First-principles data

Calculations on AuInSb [#129] with rSCAN (remark: doubtful) yield a density of states within about 0.2 eV of the Fermi level of 0.336 states/eV per atom. Experimentally, SiC (F-43m) has a hole mass of 0.45 m_e (3C). Calculations on 3C-SiC with LDA yield a hole mass (harmonic mean over directions) of 0.505 m_e.